Computed values

compound, system, functional, remark, change in specific resistance relative to the clean grain boundary [fΩ m²], RA product [fΩ m²], average reflection probability R [%], areal Landauer conductance [×10¹⁵ S/m²]
Al substituting for Si at the Σ3 (112)[1-10] symmetric tilt grain boundary of fluorite CoSi2, 0.96 solute atoms/nm², PBEsol + Landauer transport, the same calculation in r2SCAN missed its lab check on pure metals' clean boundaries; may not be converged, 0.070, 1.67, 57.8, 0.3450
S impurity at the hcp Ru (11-24)[1-100] symmetric tilt GB, "interstitial solute, areal density 3.1 nm⁻²", r²SCAN + Landauer transport, this method missed its lab check on pure metals' clean boundaries; may not be converged, -0.116, 0.626, 52.4, 0.8372
Si at the Σ3 (111)[1-10] STGB of W (bcc), "interstitial solute, areal density 1.44 nm⁻²", PBEsol + Landauer transport, the same calculation in r2SCAN missed its lab check on pure metals' clean boundaries; the functionals differ widely on the added resistance; may not be converged, -0.12, 1.29, 54.6, 0.4218
Zn at the Σ7 (321)[-111] symmetric tilt grain boundary in bcc Mo, "substituting for Mo, 1.08 solute atoms per nm²", PBEsol + Landauer transport, the same calculation in r2SCAN missed its lab check on pure metals' clean boundaries; may not be converged, 0.092, 0.830, 50.6, 0.6092
Sn substituting for Al at the Σ3 (111)[1-10] symmetric tilt grain boundary in CsCl-type NiAl, 3.52 solute atoms/nm², PBEsol + Landauer transport, the same calculation in r2SCAN missed its lab check on pure metals' clean boundaries; may not be converged, 0.004, 0.683, 42.5, 0.6229
P-decorated Σ13 [001](320) symmetrical tilt boundary in fcc copper, "occupying Cu lattice sites, 1.45 solutes per nm²", r²SCAN + Landauer transport, this method missed its lab check on pure metals' clean boundaries; may not be converged, 0.164, 0.282, 24.7, 0.8770
Sn solute at the fcc Ir Σ5 (001) twist boundary, "occupying Ir lattice sites, 2.71 solutes per nm²", r²SCAN + Landauer transport, this method missed its lab check on pure metals' clean boundaries; may not be converged, 0.32, 0.924, 65.2, 0.7056
Ru substituting for Al at the Σ5 (310)[001] symmetric tilt grain boundary in θ-CuAl2, 2.2 solute atoms per nm², LAK + Landauer transport, the same calculation in r2SCAN missed its lab check on pure metals' clean boundaries; may include another fault beside the boundary; may not be converged, 0.357, 0.881, 44.5, 0.5044
F at the Σ3(111)[1-10] coherent twin boundary in fcc Al, "occupying Al lattice sites, 1.21 solutes per nm²", LAK + Landauer transport, the same calculation in r2SCAN missed its lab check on pure metals' clean boundaries; the solute hardly binds there; the solute's site lies off the boundary plane; may not be converged, 0.072, 0.207, 22.1, 1.069
Ni substituting for Ti at the (131) twin boundary in C54 TiSi2, "1.37 solute atoms per nm², with a the shortest axis and c the longest", r²SCAN + Landauer transport, this method missed its lab check on pure metals' clean boundaries; may not be converged, 0.17, 2.11, 56.8, 0.2695
substitutional Mg (Si site) at the (011) twin boundary of NiSi in the MnP structure, 3.01 solute atoms/nm², PBEsol + Landauer transport, the same calculation in r2SCAN missed its lab check on pure metals' clean boundaries; the solute hardly binds there; the solute's site lies off the boundary plane; may not be converged, 0.55, 2.33, 57.0, 0.2447
Ti at the Σ9 (114)[1-10] symmetric tilt grain boundary in fcc Rh, "occupying Rh lattice sites, 3.26 solutes per nm²", LAK + Landauer transport, the same calculation in r2SCAN missed its lab check on pure metals' clean boundaries; may not be converged, 0.138, 0.537, 56.2, 1.047